Compound; Case; Theory; Remark; Result
the reaction SiH3Cl* → SiH2Cl* + H* on Cu(111); -; harmonic transition-state theory on RPBE//rev-vdW-DF2; the reactant is unbound in this method, so this means little; "log10 of the forward rate constant in s⁻¹ at 200 °C 13.0; log10 of the forward rate constant in s⁻¹ at 300 °C 13.1; log10 of the forward rate constant in s⁻¹ at 400 °C 13.1"
elementary step CH₂C(C)C(CH₂)O* + * → CH₂CO* + CH₂CC* on Ru(101̄1); -; harmonic transition-state theory on RPBE//rev-vdW-DF2; -; "log10 of the forward rate constant in s⁻¹ at 200 °C 8.7; log10 of the forward rate constant in s⁻¹ at 300 °C 9.6; log10 of the forward rate constant in s⁻¹ at 400 °C 10.2; lg(k_rev/s⁻¹) at 300 °C, site-normalised, unit coverages 5.8"
loss of one H atom from adsorbed SiHCl₂ to the Ni/Si-terminated NiSi(111) surface, leaving SiCl₂* and H*; -; harmonic transition-state theory on rev-vdW-DF2; this method missed its lab check on barriers; "log10 of the forward rate constant in s⁻¹ at 200 °C 9.9; log10 of the forward rate constant in s⁻¹ at 300 °C 10.4; log10 of the forward rate constant in s⁻¹ at 400 °C 10.7; lg(k_rev/s⁻¹) at 300 °C, site-normalised, unit coverages 5.6"
conversion of adsorbed HCOOH and adsorbed fluorine into adsorbed HCOO and adsorbed HF on Mo(321); -; harmonic transition-state theory on rev-vdW-DF2; this method missed its lab check on barriers; "log10 of the forward rate coefficient in s⁻¹ per surface site at 200 °C, for unit coverages of the reactants 5.8; log10 of the forward rate coefficient in s⁻¹ per surface site at 300 °C, for unit coverages of the reactants 6.9; log10 of the forward rate coefficient in s⁻¹ per surface site at 400 °C, for unit coverages of the reactants 7.7; lg(k_rev/s⁻¹) at 300 °C, site-normalised, unit coverages 11.8"
decomposition of adsorbed AlCp(N(CH₃)₂)2 to adsorbed AlCp(N(CH₃)₂) and adsorbed N(CH₃)₂ on the Al/Sc-terminated (111) surface of Al₃Sc; -; harmonic transition-state theory on r2SCAN+rVV10//rev-vdW-DF2; the same calculation in rev-vdW-DF2 missed its lab check on barriers; "log10 of the forward rate constant in s⁻¹ at 200 °C 7.0; log10 of the forward rate constant in s⁻¹ at 300 °C 8.2; log10 of the forward rate constant in s⁻¹ at 400 °C 8.9; lg(k_rev/s⁻¹) at 300 °C, site-normalised, unit coverages 5.3; log10 of the reactive sticking coefficient at 300 °C 0.0"
splitting of cyclo[CH₂CH₂CH₂CH₂CH₂CH₂CHCH] into cyclo[CH₂CH₂CH₂CHCH₂CH₂CHCH] and atomic hydrogen on silicon-terminated IrSi(011) (all species adsorbed, axes b < a < c); -; harmonic transition-state theory on rev-vdW-DF2; this method missed its lab check on barriers; "log10 of the forward rate constant in s⁻¹ at 200 °C -5.1; log10 of the forward rate constant in s⁻¹ at 300 °C -2.0; log10 of the forward rate constant in s⁻¹ at 400 °C 0.2; lg(k_rev/s⁻¹) at 300 °C, site-normalised, unit coverages -4.7; log10 of the reactive sticking coefficient at 300 °C -8.3"
amidinate ligand loss from Al(CH₃CH(CH₂)CH₃)2(Me-amd)* to give Al(CH₃CH(CH₂)CH₃)2* and Me-amd* on Al/Ni-terminated NiAl(110); Me-amd: N,N'-dimethylacetamidinate; harmonic transition-state theory on r2SCAN+rVV10//rev-vdW-DF2; the same calculation in rev-vdW-DF2 missed its lab check on barriers; "log10 of the forward rate constant in s⁻¹ at 200 °C 11.8; log10 of the forward rate constant in s⁻¹ at 300 °C 12.0; log10 of the forward rate constant in s⁻¹ at 400 °C 12.1; lg(k_rev/s⁻¹) at 300 °C, site-normalised, unit coverages 9.1; log10 of the reactive sticking coefficient at 300 °C 0.0"
the reaction Al(CH3CH(CH2)CH3)(acac)* → Al(CH3CH(CH2)CH3)* + acac* on Al-terminated RuAl(100); acac: acetylacetonate; harmonic transition-state theory on optB88-vdW//rev-vdW-DF2; "the same calculation in rev-vdW-DF2 missed its lab check on barriers; DFT didn't follow the whole path"; "log10 of the forward rate constant in s⁻¹ at 200 °C -8.6; log10 of the forward rate constant in s⁻¹ at 300 °C -4.5; log10 of the forward rate constant in s⁻¹ at 400 °C -1.6; lg(k_rev/s⁻¹) at 300 °C, site-normalised, unit coverages 12.3"
*Mo(CO)₆ → *Mo(CO)₅ + *CO on the Si-terminated (112) facet of tetragonal-phase MoSi₂; -; harmonic transition-state theory on rev-vdW-DF2; this method missed its lab check on barriers; "log10 of the forward rate constant in s⁻¹ at 200 °C 5.1; log10 of the forward rate constant in s⁻¹ at 300 °C 6.4; log10 of the forward rate constant in s⁻¹ at 400 °C 7.3; lg(k_rev/s⁻¹) at 300 °C, site-normalised, unit coverages 1.3; log10 of the reactive sticking coefficient at 300 °C -7.5"
the reaction Al(CH3CH(CH2)CH3)3* + Ti(CH3)Cl3* → Al(CH3CH(CH2)CH3)3Cl* + Ti(CH3)Cl2* on Al-terminated γ-TiAl(110); -; harmonic transition-state theory on optB88-vdW//rev-vdW-DF2; "the same calculation in rev-vdW-DF2 missed its lab check on barriers; the saddle is only one stage's, and another may be higher; DFT didn't follow the whole path"; "log10 of the forward rate coefficient in s⁻¹ per surface site at 200 °C, for unit coverages of the reactants 11.2; log10 of the forward rate coefficient in s⁻¹ per surface site at 300 °C, for unit coverages of the reactants 11.8; log10 of the forward rate coefficient in s⁻¹ per surface site at 400 °C, for unit coverages of the reactants 12.2; lg(k_rev/s⁻¹) at 300 °C, site-normalised, unit coverages 11.3"
the reaction Ta(CH3)3Cl2* + Al(CH3)3* → Al(CH3)3Cl* + Ta(CH3)3Cl* on Al-terminated Al3Ta(110); -; harmonic transition-state theory on RPBE//rev-vdW-DF2; "an adsorbed state has a lower form, perhaps behind a barrier; DFT didn't follow the whole path"; "log10 of the forward rate coefficient in s⁻¹ per surface site at 200 °C, for unit coverages of the reactants 2.6; log10 of the forward rate coefficient in s⁻¹ per surface site at 300 °C, for unit coverages of the reactants 4.1; log10 of the forward rate coefficient in s⁻¹ per surface site at 400 °C, for unit coverages of the reactants 5.2"
reaction Ir(cyclo[CH2CHCHCHCHCH])(MeCp)* → Ir(MeCp)* + cyclo[CH2CHCHCHCHCH]* on Ir(111); -; harmonic transition-state theory on rev-vdW-DF2; "this method missed its lab check on barriers; the barrier may be far too high, as the path may not begin at the reactant's lowest pose"; "log10 of the forward rate constant in s⁻¹ at 200 °C 6.1; log10 of the forward rate constant in s⁻¹ at 300 °C 7.5; log10 of the forward rate constant in s⁻¹ at 400 °C 8.5; lg(k_rev/s⁻¹) at 300 °C, site-normalised, unit coverages -1.1"